Simulation summary

formula; space group; system; functional; remark; ΔEf [eV]
A15 Mo3Os; Pm-3n, cubic; neutral Os vacancy defect, 32-atom supercell, Mo-rich conditions; SevenNet-0 (machine-learned potential); -; 1.81
FeCoB2; Pmn21, orthorhombic; neutral Co on the Fe site, 32-atom supercell, referenced to the pure elements; GGA-PBEsol; -; 0.01
NbTi3O8; Cmmm, orthorhombic; neutral O vacancy defect (site 2 of 3), 24-atom supercell, referenced to the pure elements; LDA; doubtful: it includes the strain energy of another functional's geometry; 5.84
ordered Cd0.5Hg0.5Te; P1, triclinic; neutral Hg vacancy defect (2-fold site), 24-atom supercell, referenced to the pure elements; GGA-PBEsol; doubtful: it includes the strain energy of another functional's geometry; 1.00
open-framework Si (Si24); -; neutral monovacancy (site 2 of 3), 36-atom supercell, referenced to the pure elements; PET-OMat-S (machine-learned potential); -; 3.67
Hf2Ti2P3; R3, rhombohedral; neutral Hf vacancy defect (next to 6 P and 3 Ti), 28-atom supercell, referenced to the pure elements; GGA-PBE; -; 2.11
BaCdPF; P4/nmm, tetragonal; neutral F vacancy defect, 32-atom supercell, referenced to the pure elements; PBE+D3(BJ); doubtful: it includes the strain energy of another functional's geometry; 6.57
ordered Sc0.6In0.4N; R-3m, rhombohedral; neutral Sc on the In site, 30-atom supercell, referenced to the pure elements; GGA-PBEsol; -; -4.42
HfTiSi3Ge; Cm, monoclinic; neutral Ti vacancy defect (site 2 of 2), 24-atom supercell, referenced to the pure elements; r²SCAN; -; 3.00
ordered Mg0.5Zn0.5O; Amm2, orthorhombic; neutral O vacancy defect (site 1 of 6), 24-atom supercell, referenced to the pure elements; MACE-MPA-0 (machine-learned potential); -; 5.56
NbV3O8; Cmmm; neutral O vacancy (site 2 of 3), 24-atom cell, from the pure elements; GGA-PBEsol; -; 4.82
MnNiP; P-62m, hexagonal; neutral Mn on the Ni site, 27-atom supercell, referenced to the pure elements; PET-OMat-S (machine-learned potential); -; -0.13